Computed values

formula & space group & system & method & remark & result & lab value \\
\hline
tetragonal SiSe$_2$ & I$\bar{4}$2d & - & r2SCAN & - & crystallographic density D$_x$ 3.897 g cm⁻³; mean nearest-neighbour distance 2.289 Å; lattice constant a 5.887 Å; lattice parameter c 9.148 Å; avg. distance from Se to its 2 NNs 2.289 Å & SiSe2 (Ibam): density = 3.65 g/cm³ \\
orthorhombic Ta$_2$ZrGe$_6$ & C222 & - & r2SCAN & - & crystallographic density D$_x$ 9.872 g cm⁻³; mean nearest-neighbour distance 2.680 Å; lattice constant a 5.037 Å; b-axis lattice constant 8.668 Å; lattice parameter c 6.849 Å; Zr-site bond length averaged over the 10 nearest neighbours 2.836 Å & - \\
monoclinic GaAl$_2$B$_2$N$_5$ & Cm & - & PBEsol & - & min. optical phonon freq. at Γ (imag. as negative) 173.8 cm^-1; average high-frequency dielectric constant 5.139; directionally averaged long-wavelength refractive index 2.267 & - \\
orthorhombic Al$_4$GaN$_5$ & Immm & - & HSE06 & - & computed minimum direct band gap 4.838 eV & - \\
rhombohedral AgTaCl$_6$ & R$\bar{3}$ & +1.5% biaxial strain in the (0001) plane & PET-OMAD-S+D3(BJ) (machine-learned potential) & - & volume per atom 23 Å³/atom & - \\
orthorhombic TaTi$_2$ & Cmmm & - & r2SCAN+D3(BJ) & - & D(E) averaged from about 0.2 eV below to about 0.2 eV above E$_F$ 1.925 states/eV per atom & - \\
tetragonal GaAlP$_2$ & P$\bar{4}$m2 & at 1.5 GPa & r2SCAN & - & min. optical phonon freq. at Γ (imag. as negative) 129.2 cm^-1; directionally averaged lattice thermal conductivity κ$_L$ at 300 K 56.88 W/m-K; κ$_{lat}$ ⊥ c at 300 K 60.93 W/m-K; c-axis lattice thermal conductivity at 300 K 48.78 W/m-K; average lattice thermal conductivity of the isotopically pure crystal at 300 K 58.55 W/m-K & - \\
Ba3SrAg4Se6 & Cm & - & HISS+SOC & - & computed band-gap energy 2.3 eV & - \\
Ta3WCo2 & Fmm2 & +1.5% biaxial strain in the (001) plane, other dimensions held & HSE06 & without LO-TO splitting & highest Γ-point phonon frequency 339 cm^-1 & - \\
B19 TiAu martensite & - & +0.5% biaxial strain in the (001) plane & HSE06 & - & computed band-gap energy 0.0 eV & - \\
CuGaSe2 & P42/m & - & PBEsol & - & computed minimum direct band gap 2.102 eV & CuGaSe2 (chalcopyrite, I-42d): band gap = 1.67 eV (direct) \\
trigonal LaYCN$_2$O$_2$ & P3m1 & at 10 GPa & G0W0+BSE & doubtful & binding energy E$_b$ of the lowest-energy direct exciton 0.758 eV; refractive index at 589 nm including excitonic effects 2.124 & - \\